Computed values

We ran r²SCAN with spin–orbit coupling on Sc3TlC in Pm-3m, no. 221 (remark: The undoped crystal's own electrons and holes change the coefficient by 10 μV/K or more up to 10²⁰ per cm³ at 300 K, up to 10²⁰ at 600 K and up to 10²¹ at 900 K, and the second set's often at heavier doping and lower temperature too. Those values, of which some even have their sign reversed, hang on the overlap, and on giving electrons and holes the same relaxation time. r2SCAN can close a real gap. HSE06 gives these bands no gap) and found that its intrinsic thermopower at 300 K with a scattering rate proportional to the density of states is 21 μV K⁻¹, its intrinsic thermopower at 600 K with a scattering rate proportional to the density of states is 19 μV K⁻¹ and its intrinsic thermopower at 900 K with a scattering rate proportional to the density of states is 21 μV K⁻¹.